Simulation summary

| crystal | space group | functional | result |
|---|---|---|---|
| Li5Cd2O4 | P2/c | DD-RSH-CAM with spin-orbit coupling | calculated band gap 2.48 eV |
| Cl4PbTe | I4/m | r2SCAN+rVV10 | energy of formation -0.90 eV per atom |
| CoScTe | F-43m | r2SCAN+rVV10 | density-of-states mass of the electrons 5.33 mₑ; electron mass in the lightest direction 1.05 mₑ; electron mass in the heaviest direction 1.05 mₑ; electrons' distance to the next band at their edge 1.32 eV; density-of-states mass of the holes 2.09 mₑ; hole mass in the lightest direction 0.56 mₑ |
| B2PrRh3 | P6/mmm | r2SCAN+rVV10 | spin polarisation of the current, negative for the minority spin 0.0 %; root-mean-square Fermi velocity 4.83 10⁵ m/s; lowest plasma frequency of any direction 3.25 eV; resistivity times mean free path 11.1 10⁻¹⁶ Ω m²; resistivity times mean free path, along the best axis 5.5 10⁻¹⁶ Ω m²; resistivity times mean free path, along the worst axis 22.7 10⁻¹⁶ Ω m² |